r²SCAN predicts that LiB3O2N2 (space group P-4m2) has a formation energy of -1.85 eV per atom.

r²SCAN gives Sn5Si (space group Pm) a formation energy of 0.06 eV per atom.

PBEsol gives CoRhGe (space group Pnma) a formation energy of -0.31 eV per atom.

r²SCAN+U+rVV10 predicts that Co2HfSnO6 (space group R3) has a formation energy of -2.17 eV per atom.